DFT results

CuGa3Zn in P-1 by r2SCAN => average interband ε₂ between 800 and 2500 nm 15
Co3Ni3Ta2 in Pmmm by r2SCAN => average interband ε₂ between 800 and 2500 nm 32
Hf2PZn in P2_1/m by r2SCAN => average interband ε₂ between 800 and 2500 nm 24
Ga5Y2 in C2/m by r2SCAN => average interband ε₂ between 800 and 2500 nm 23
AuPd2Pt4 in C2/m by r2SCAN => average interband ε₂ between 800 and 2500 nm 72
CoMn2Si in Pmmm by r2SCAN => average interband ε₂ between 800 and 2500 nm 21
La3ZrP5 in P63/mcm by r2SCAN => average interband ε₂ between 800 and 2500 nm 10
Ba2Cu6P3 in P-62m by r2SCAN => average interband ε₂ between 800 and 2500 nm 6.9